First-principles data

reaction RuO(cymene)* → Ru(cymene)* + O* on Ru(0001), cymene: p-cymene
functional: r2SCAN+rVV10//rev-vdW-DF2
remark: the same calculation in rev-vdW-DF2 missed its lab check
activation barrier from the adsorbed reactant: 0.18 eV

BH₃* dissociation to BH₂* + H* on Cl/Mo(110) with 8.9 Cl atoms/nm², supercell area of 1.12 nm²
functional: rev-vdW-DF2
remark: this method missed its lab check on clean surfaces' barriers; the layer rearranges into a higher form than its reference, and a lower one may exist
activation barrier from the adsorbed reactant: 0.32 eV
reverse activation barrier from the separately adsorbed products: 0.56 eV